orthorhombic Ge3Si5 [Amm2, no. 38] | HSEsol | theoretical bandgap energy 0.83 eV
trigonal Al3As2Sb [P3m1, no. 156], shear strain of +3% between the [11-20] and [1-100] directions | GW (G0W0@LDA) | theoretical bandgap energy 0.94 eV
trigonal Bi4GeTe7 [P-3m1, no. 164], under uniaxial strain of -1% in the [0001] direction | DFT-HSE06 | theoretical bandgap energy 0.67 eV; vs experiment: unstrained Bi4GeTe7 (P-3m1): band gap = 0.21 eV (electrical resistivity)
SrZrTe6, sheet, +0.75% biaxial strain in its plane | DFT-PBEsol | theoretical bandgap energy 0.00 eV
PtNi3Si4 [Pm], at 5 GPa | DFT-PBE | theoretical bandgap energy 0.00 eV
F2Ni, ultrathin sheet | DFT (LDA) | theoretical bandgap energy 1.10 eV
monoclinic Al5As5In2Sb2 [Cm, no. 8], fixed Ga2Al5As5Sb2 cell | DFT-PBEsol | theoretical bandgap energy 0.00 eV
MgZnO2 [P4/mmm], +2% biaxial strain in the (001) plane | GW (G0W0@PBE) | theoretical bandgap energy 2.65 eV; vs experiment: Mg0.5Zn0.5O (alloy): band gap = 4.5 eV (film, metastable solid solution)
HfPtS4 [P2/m] | rev-vdW-DF2 | theoretical bandgap energy 0.67 eV
cubic O3SrTi [Pm-3m, no. 221], 1.5 GPa | GW (G0W0@PBE) | theoretical bandgap energy 3.33 eV; vs experiment: O3SrTi (perovskite, Pm-3m) at ambient pressure: band gap = 3.27 eV
WTiS3Se [P3m1], on the lattice of WZrS3Se | DFT-r2SCAN | theoretical bandgap energy 0.00 eV
La2RuAlO6 [P4/mmm] | vdW-DF | theoretical bandgap energy 0.00 eV